{"compound": "AgSeO4", "space_group": "C2/c", "method": "r2SCAN", "gap slope with pressure [meV/GPa]": 20.9, "calculated gap slope with log volume [eV]": -0.34, "calculated least direct gap slope with log volume [eV]": -0.71, "log moment slope with log volume": 0.04, "hydrostatic bulk modulus [GPa]": 16.4}
{"compound": "PbLa3VO8", "space_group": "Cmcm", "method": "r2SCAN", "gap slope with pressure [meV/GPa]": -36.8, "calculated gap slope with log volume [eV]": 3.51, "hydrostatic bulk modulus [GPa]": 95.5}
{"compound": "SrBe3O4", "space_group": "P-62c", "method": "r2SCAN", "gap slope with pressure [meV/GPa]": 23.1, "calculated gap slope with log volume [eV]": -3.41, "calculated least direct gap slope with log volume [eV]": -3.41, "hydrostatic bulk modulus [GPa]": 148}
{"compound": "C12H16CaN12O16Rb2", "space_group": "C2/m", "method": "r2SCAN+rVV10", "gap slope with pressure [meV/GPa]": -15.6, "calculated gap slope with log volume [eV]": 0.36, "calculated least direct gap slope with log volume [eV]": 0.23, "hydrostatic bulk modulus [GPa]": 23.4}